amorphous InGaZnO4, Zn atom (bonded to 4 O; 3.58 Å from the defect) at interstitial H (charge -1; as a hydroxyl; nearest metals Ga at 2.2 Å, Zn at 2.4 Å, Ga at 2.4 Å, In at 2.9 Å and Ga at 3.0 Å) by r2SCAN meta-GGA (remark: such values missed their lab check; a learned potential made the glass; metals trap two of the electrons, and in HSE06 such forms are almost never as stable as charge +1; includes a lasting rearrangement of the glass) → quadrupole coupling C_Q of ⁶⁷Zn -14.6 MHz, field-gradient asymmetry η 0.81